Computed values

AlAs (aluminum arsenide), Zn(i) center; DD-RSH-CAM; nearest-neighbor Zn-As distance (charge state +2): 2.49 Å; nearest-neighbor Zn-Al distance (charge state +1): 2.60 Å; nearest-neighbor Zn-Al distance (charge state 0): 2.56 Å